Calculations on Ga4PSb3 (space group Pmm2, No. 25) with PBEsol yield a Voigt–Reuss–Hill shear modulus of 34.21 GPa, a Young's modulus (Voigt–Reuss–Hill average) of 85.55 GPa, a ν_VRH of 0.250, an empirically predicted hardness H_V of 5.166 GPa, an aggregate compressional wave velocity V_P of 4.382 km/s and a transverse elastic wave velocity in the polycrystal of 2.529 km/s.